Q: What does HSE06 give for substitutional nickel on the hafnium site (Ni$_\text{Hf}$) in baddeleyite-type HfO$_2$ (charge +1, spin 1/2, about C1 symmetry, nucleus: Ni with 6 O at 1.84 to 2.06 Å, part of the defect, 1.95 Å from the atom with the most spin) (remark: transition-metal guests' couplings missed their lab check; a lower, rearranged state exists; the ground state is unsure; much of the isotropic part may be the PAW potential's error; the orbital term is left out, and may be large)?
A: The ⁶¹Ni isotropic hyperfine coupling constant a$_{iso}$ is 17.1 MHz.

Q: What does HSE06 give for a substitutional nickel dopant (Ni$_\text{Si}$) in c-Si (charge -2, spin 1, about C3v symmetry, nucleus: Ni with 4 Si at 2.25 to 2.26 Å, part of the defect and with the most spin) (remark: transition-metal guests' couplings missed their lab check; much of the isotropic part may be the PAW potential's error; the orbital term is left out, and may be large)?
A: The ⁶¹Ni isotropic hyperfine coupling constant a$_{iso}$ is 21.4 MHz.